| Formula | Symmetry | Functional | Result | experimental value |
|---|---|---|---|---|
| ordered Cd0.5Zn0.5Te | No. 8 | r2SCAN+rVV10 and r2SCAN | most intense Raman peak 59 cm⁻¹; area % of the strongest Raman peak 29; Raman efficiency of the strongest peak 120 ×10⁻⁹ per cm per sr; total Raman scattering efficiency 420 ×10⁻⁹ per cm per sr; isotropic average of the electronic dielectric tensor 7.71 | - |
| B2O3-II | - | r2SCAN | most intense Raman peak 289 cm⁻¹; area % of the strongest Raman peak 75; Raman efficiency of the strongest peak 27 ×10⁻⁹ per cm per sr; total Raman scattering efficiency 36 ×10⁻⁹ per cm per sr; isotropic average of the electronic dielectric tensor 2.89 | - |
| bixbyite In2O3 | - | r2SCAN | most intense Raman peak 304 cm⁻¹; area % of the strongest Raman peak 26; Raman efficiency of the strongest peak 38 ×10⁻⁹ per cm per sr; total Raman scattering efficiency 140 ×10⁻⁹ per cm per sr; isotropic average of the electronic dielectric tensor 4.32 | electronic permittivity = 3.95 |
| C18H12N6O4Zn | No. 5 | r2SCAN+rVV10 and r2SCAN | most intense Raman peak 1397 cm⁻¹; area % of the strongest Raman peak 13; Raman efficiency of the strongest peak 190 ×10⁻⁹ per cm per sr; total Raman scattering efficiency 1500 ×10⁻⁹ per cm per sr; isotropic average of the electronic dielectric tensor 2.87 | - |
| Ba6SrZr(BO3)6 | R-3 | r2SCAN | most intense Raman peak 193 cm⁻¹; area % of the strongest Raman peak 13; Raman efficiency of the strongest peak 23 ×10⁻⁹ per cm per sr; total Raman scattering efficiency 170 ×10⁻⁹ per cm per sr; isotropic average of the electronic dielectric tensor 3.16 | - |
| Ag2GeS3 | No. 36 | r2SCAN | most intense Raman peak 398 cm⁻¹; area % of the strongest Raman peak 31; Raman efficiency of the strongest peak 6300 ×10⁻⁹ per cm per sr; total Raman scattering efficiency 20000 ×10⁻⁹ per cm per sr; isotropic average of the electronic dielectric tensor 7.19 | - |
| Mg2InPN4 | Pmn21 | r2SCAN | most intense Raman peak 567 cm⁻¹; area % of the strongest Raman peak 28; Raman efficiency of the strongest peak 230 ×10⁻⁹ per cm per sr; total Raman scattering efficiency 820 ×10⁻⁹ per cm per sr; isotropic average of the electronic dielectric tensor 4.69 | - |
| full-Heusler Rh2MnGe | - | r2SCAN | most intense Raman peak 185 cm⁻¹ | - |